First-principles data

gas-phase reaction Al(iPr-amd)(C2H5)2 → AlH(iPr-amd)(C2H5) + C2H4, iPr-amd: N,N'-diisopropylacetamidinate
functional: PBE0-D3(BJ)
remark: the same calculation in ωB97M-V missed its lab check on main-group barriers
activation enthalpy at 298 K (one step): 206.5 kJ/mol
activation entropy at 298 K and 1 bar (one step): -19 J/(mol K)